Computed values

r²SCAN predicts that the tetragonal Zr2Au(100) surface in #139 (8.3 Å thick layer) has a density of states within about 0.2 eV of the Fermi level of 0.947 states/eV per atom.
PBE+D3(BJ) predicts that an isolated sheet of tetragonal SnCuO2 in #99 (number of layers: 3) (remark: doubtful: the k-mesh, or the interpolation on it, may be too coarse) has a density of states within about 0.2 eV of the Fermi level of 0.386 states/eV per atom.
WC predicts that the trigonal FeCo2Si6(10-10) surface in #164 (6.5 Å thick layer) (remark: doubtful) has a density of states within about 0.2 eV of the Fermi level of 0.526 states/eV per atom.
PBE+U predicts that tetragonal CuO in #131 has a density of states within about 0.2 eV of the Fermi level of 0.505 states/eV per atom and a mean Fermi velocity of 3.402 10⁵ m/s.